DFT results

Compound & Space group & Case & Theory & Remark & Computed energy of the lowest unoccupied state relative to the highest occupied state [eV] \\
\hline
thallium bismuth sulfide (TlBiS2) & No. 166 & P_S defect, 7.14% P doping, +1.5% biaxial strain in the (0001) plane & DFT (LDA) & doubtful: it relaxed to a cell whose proportions differ from the given one's by over 8% & 0.000 \\